Calculated properties

With HSE06 on r2SCAN geometries, we obtain for a Zn atom (bonded to 4 O at 1.90 to 2.02 Å) (the higher in coupling of 2 such) in In-Zn-O in the amorphous phase (In:Zn at. ratio 2:1) (pristine, quenched model 8) (remark: such values missed their lab check; a learned potential made the glass) a zinc-67 quadrupolar coupling C_Q of 21.4 MHz.
With LAK on r2SCAN geometries, we obtain for a Zn atom (bonded to 4 O; 3.96 Å from the defect) at an O vacancy holding one H (charge +1; as H on metal; the missing O was bonded to 2 In and 1 Ga; nearest metals Ga at 1.7 Å, In at 2.4 Å, In at 2.6 Å, In at 3.3 Å and In at 3.6 Å) in amorphous oxide with a metal composition of In:Ga:Zn = 4:1:1 (remark: such values missed their lab check; a learned potential made the glass) a zinc-67 quadrupolar coupling C_Q of 9.3 MHz.